Calculations on gaseous PdO(OH) (name: hydroxooxopalladium) with ωB97M-V//ωB97X-D3(BJ) yield a Pd 4d character of the added electron's orbital in the geometry-optimised anion of 47 %, an O 2p character of the added electron's orbital in the geometry-optimised anion of 23 %, a Pd 5s character of the added electron's orbital in the geometry-optimised anion of 15 %, a fraction of the relaxed anion's excess-electron orbital outside the occupied free-atom shells of 16 % and an RMS orbital radius of the additional electron in the relaxed negative ion of 1.5 Å. Calculations on gaseous PdH (name: palladium monohydride) with ωB97M-V//ωB97X-D3(BJ) yield a Pd 4d character of the added electron's orbital in the geometry-optimised anion of 40 %, a Pd 5s character of the added electron's orbital in the geometry-optimised anion of 37 %, a H 1s character of the added electron's orbital in the geometry-optimised anion of 15 %, a fraction of the relaxed anion's excess-electron orbital outside the occupied free-atom shells of 9 % and an RMS orbital radius of the additional electron in the relaxed negative ion of 1.9 Å.